{"formula": "β-molybdenum monoboride", "case": "(100) plane strained biaxially by +0.5%", "xc": "LDA", "theoretical band gap [eV]": 0.00, "experiment": "unstrained MoB (β, Cmcm): band gap 0 eV (metallic, no gap)"}